Computed values

## Al1 Mg2 O6 Sb1 (space group No. 146)
HSE results
calculated minimum direct band gap: 5.58 eV

## K3V5O14 (space group P31m)
r²SCAN+rVV10 results
calculated minimum direct band gap: 2.50 eV

## Li2 O6 Ti1 V2 (space group No. 12)
r²SCAN+U results
calculated minimum direct band gap: 1.46 eV

## Al1 F7 Ga1 Tl1 (space group No. 12)
HSE results
calculated minimum direct band gap: 5.73 eV